[vdW-DF3-opt2] orthorhombic Pd₂Al (Pnma), Pt on the Pd site (Pt_{Pd}) (site 2 of 2), 1/16 substitution (remark: doubtful: it includes the strain energy of another functional's geometry): substitution energy = -0.15 eV
[HSE06] tetragonal Ti₅Ru₄Ga (110) surface (P4/mmm), 4.3 Å thick (remark: doubtful: it includes the strain energy of another functional's geometry): E_surf = 2.39 J/m^2
[BEEF-vdW] tetragonal Pd₉CuIn₂ (P4/mmm), neutral Pd vacancy defect (Vac_{Pd}) (site 4 of 4), 24 atoms per supercell, pure elements as reference (remark: doubtful: it includes the strain energy of another functional's geometry): E_form = 0.73 eV
[PBEsol] monoclinic In₂ZrTiF₁₀ (Cm) (remark: doubtful): hole conductivity effective mass (directional harmonic mean) = 0.973 m_e